{"compound": "the gas-phase reaction SbF3 → SbF2 + F", "method": "a collision-limit estimate on CCSD(T)//PBE0-D3(BJ)", "remark": "not checked against measurements", "log₁₀ of the upper-bound high-pressure-limit rate coefficient in s⁻¹ at 200 °C": -35.8, "log₁₀ of the upper-bound high-pressure-limit rate coefficient in s⁻¹ at 300 °C": -26.5, "log₁₀ of the upper-bound high-pressure-limit rate coefficient in s⁻¹ at 400 °C": -20.0}
{"compound": "gas-phase reaction RhCp(CO)(PMe3) → RhCp(CO) + PMe3", "method": "a collision-limit estimate on r2SCAN-D4//PBE0-D3(BJ)", "remark": "not checked against measurements; the program warned about an electronic state; a ground state's spin is unsure", "log₁₀ of the upper-bound high-pressure-limit rate coefficient in s⁻¹ at 200 °C": -9.7, "log₁₀ of the upper-bound high-pressure-limit rate coefficient in s⁻¹ at 300 °C": -4.7, "log₁₀ of the upper-bound high-pressure-limit rate coefficient in s⁻¹ at 400 °C": -1.1}
{"compound": "gas-phase reaction Ru(EtCp)Et(CO)2 → RuEt(CO)2 + EtCp", "method": "a collision-limit estimate on r2SCAN-D4//PBE0-D3(BJ)", "remark": "not checked against measurements", "log₁₀ of the upper-bound high-pressure-limit rate coefficient in s⁻¹ at 200 °C": -17.4, "log₁₀ of the upper-bound high-pressure-limit rate coefficient in s⁻¹ at 300 °C": -10.7, "log₁₀ of the upper-bound high-pressure-limit rate coefficient in s⁻¹ at 400 °C": -5.9}
{"compound": "gas-phase reaction SnH2Et2 → SnH2Et + Et", "method": "a collision-limit estimate on r2SCAN-D4//PBE0-D3(BJ)", "remark": "not checked against measurements", "log₁₀ of the upper-bound high-pressure-limit rate coefficient in s⁻¹ at 200 °C": -6.4, "log₁₀ of the upper-bound high-pressure-limit rate coefficient in s⁻¹ at 300 °C": -1.8, "log₁₀ of the upper-bound high-pressure-limit rate coefficient in s⁻¹ at 400 °C": 1.4}